{"formula": "rock-salt ZrC", "sg": "Fm-3m", "case": "-3% biaxial strain in the (110) plane", "xc": "r2SCAN meta-GGA", "density of states within about 0.2 eV of the Fermi level [states/eV per atom]": 0.131, "energy relative to the unstrained cell [meV/atom]": 39.86, "mean in-plane stress, positive in tension [GPa]": -17.03}
{"formula": "AuTa", "sg": "No. 59", "xc": "vdW-DF-cx", "density of states within about 0.2 eV of the Fermi level [states/eV per atom]": 0.475, "mean Fermi velocity [10⁵ m/s]": 4.336}
{"formula": "zinc-blende Sn0.5Ge0.5", "case": "under an applied pressure of 1 GPa", "xc": "WC", "density of states within about 0.2 eV of the Fermi level [states/eV per atom]": 0.040}
{"formula": "ZrLa2N3", "sg": "No. 164", "xc": "BLYP", "density of states within about 0.2 eV of the Fermi level [states/eV per atom]": 0.268}
{"formula": "PdB", "sg": "No. 63", "xc": "DFT-LDA", "density of states within about 0.2 eV of the Fermi level [states/eV per atom]": 0.321, "mean Fermi velocity [10⁵ m/s]": 5.751}
{"formula": "PtCuAl2", "sg": "P-6m2", "xc": "r2SCAN meta-GGA", "density of states within about 0.2 eV of the Fermi level [states/eV per atom]": 0.314, "Drude plasma energy (mean over directions) [eV]": 6.350, "Drude plasma energy (in the basal plane) [eV]": 5.519, "Drude plasma energy (along c) [eV]": 7.749, "resistivity times mean free path, ρλ (mean over directions) [10⁻¹⁶ Ω m²]": 11.45, "resistivity times mean free path, ρλ (in the basal plane) [10⁻¹⁶ Ω m²]": 12.32}
{"formula": "alpha-IrV", "sg": "No. 65", "case": "under uniaxial strain of -1.5% in the [100] direction, other dimensions fixed", "xc": "SG4", "remark": "doubtful: the average over energy may be far from the value at the Fermi level itself, and can even change the other way", "density of states within about 0.2 eV of the Fermi level [states/eV per atom]": 0.655}
{"formula": "SnMg7", "sg": "No. 225", "xc": "DFT (PBEsol)", "remark": "doubtful: the k-mesh, or the interpolation on it, may be too coarse", "density of states within about 0.2 eV of the Fermi level [states/eV per atom]": 0.470}